Calculated properties

tetragonal Al<sub>2</sub>GaInP<sub>4</sub> in I-42m, point defect Ge<sub>Al</sub>, 1 out of 16 / r2SCAN+D3(BJ)-ATM / ΔE<sub>sub</sub>: 2.45 eV
tetragonal InRhIrTi in I-4m2, point defect Nb<sub>Ti</sub>, 1 out of 8 / DFT (LDA) (remark: doubtful: it includes the strain energy of another functional's geometry) / ΔE<sub>sub</sub>: 1.05 eV